AlBGaInSb4 [Pm] | PET-OMat-S (machine-learned potential) | formation energy per atom 0.14 eV atom⁻¹
Zr2SnN [R-3m] | rSCAN (remark: doubtful: it includes the strain energy of another functional's geometry) | formation energy per atom -1.20 eV atom⁻¹
CsLiZn2P2 [P-3m1] | PBEsol | formation energy per atom -0.46 eV atom⁻¹
Mg3HgS2SeTe [Cm] | PBEsol+D3(BJ) | formation energy per atom -0.94 eV atom⁻¹
AlF6NaSn [P1] | SG4 (remark: doubtful: it includes the strain energy of another functional's geometry) | formation energy per atom -2.85 eV atom⁻¹
BiRbZn [P-6m2] | PBEsol | formation energy per atom -0.25 eV atom⁻¹
C3Ge5 [R3m] | rev-vdW-DF2 (remark: doubtful: it includes the strain energy of another functional's geometry) | formation energy per atom 0.50 eV atom⁻¹
HfPt2S2Se4 [Cm] | r2SCAN+SOC (remark: doubtful: it includes the strain energy of another functional's geometry) | formation energy per atom -0.82 eV atom⁻¹
GeN4Sc2Zn [I-4] | LDA | formation energy per atom -1.24 eV atom⁻¹
As6Ge3MgZn2 [C2] | r2SCAN+SOC (remark: doubtful: it includes the strain energy of another functional's geometry) | formation energy per atom -0.23 eV atom⁻¹
Mo4Nb5Ta3 [I4/mmm] | r2SCAN+SOC | formation energy per atom -0.11 eV atom⁻¹
InGaTe2 [Cm] | LDA | formation energy per atom -0.24 eV atom⁻¹